Calculated properties

RPBE//r²SCAN+rVV10 run on hydroxylated α-cristobalite SiO2(101) (4.9 OH/nm², single silanols), etch step (*O)HfF3 + HF(g) + H2O(g) → *OH + HfF4(g) + H2O(g) (HF breaking the last Hf-O back bond, with H2O as the proton's relay; once the site has reacted with 2 HF; Hf in place of the reacting Si atom; the site also has a dative bond to *OH), simulation box with 1.63 nm² in-plane area (remark: not checked against measurements; a lower adsorbed state, with the proton already passed, may exist; the reference surface relaxed to a lower form) finished: energy change on co-adsorbing the two unreacted molecules (negative means bound) = -0.69 eV